First-principles data

| Compound | Case | Functional | Remark | d_min(Cl_ads···Zr_surf), nonbonded [angstrom] | Largest change in Si-Cl bond length on adsorption [angstrom] | Largest-magnitude change in Si-Si bond length on adsorption (signed) [angstrom] |
|---|---|---|---|---|---|---|
| Si2Cl6 adsorbed on fluorinated monoclinic ZrO2(-111), with 18.0 F per nm² | coverage 0.75 per nm², intact | r2SCAN+rVV10 | the surface is metastable, as it has a lower form | 3.75 | 0.021 | 0.008 |